Calculated properties

Crystal, Space group, System, Functional, Remark, Result
monoclinic HfO2, P21/c, "interstitial Ni, charge +1, spin 1/2, about Ci symmetry, nucleus: O with 1 Ni at 1.99 Å and 3 Hf at 2.11 to 2.16 Å, 1.99 Å from the atom with the most spin, mean of 2 alike", r2SCAN on HSE06 geometries, in a test radical the isotropic part was over 25% off the all-electron value, Fermi contact hyperfine coupling a_iso of ¹⁷O -36.3 MHz; anisotropic ¹⁷O hyperfine coupling constant b (A∥ = a + 2b) -8.53 MHz
α-quartz O₂Si, -, "As-on-Si substitution next to a F-on-O substitution, charge +1, spin 1/2, about C1 symmetry, nucleus: O with 2 Si at 1.61 to 1.63 Å, 3.13 Å from the atom with the most spin", DD-PBE0 on HSE06 geometries, this charge is never the stable one, Fermi contact hyperfine coupling a_iso of ¹⁷O -4.60 MHz; anisotropic ¹⁷O hyperfine coupling constant b (A∥ = a + 2b) -1.54 MHz; ¹⁷O quadrupolar coupling constant C_Q -5.29 MHz; Voronoi atomic spin population ρ 0.012 electrons